Calculations on ScAu2Al (Fm-3m) with r²SCAN yield a V/N of 17.6 Å3/atom.